First-principles data

| Formula | Space group | System | Method | Remark | Top optical phonon [cm⁻¹] |
|---|---|---|---|---|---|
| ordered In$_{0.75}$Al$_{0.25}$P | #160 | (0001) plane strained biaxially by -1% | PBEsol | without LO-TO splitting | 432 |